Computed values

Crystal & Symmetry & Case & Method & Substitution energy [eV] \\
\hline
Ba2Pt6GeAs & R-3m & P substituting for As, 1 in 4 & r2SCAN+rVV10 & -0.88 \\